Simulation summary

reduced-density amorphous InGaZnO4 (ρ = 5.53 g cm⁻³), O atom (bonded to 3 In and 1 Zn at 2.01 to 2.42 Å), defect-free, quenched sample 8
functional: HSE06 on r²SCAN geometries
remark: such values missed their lab check; a learned potential made the glass
C_Q(¹⁷O): -2.29 MHz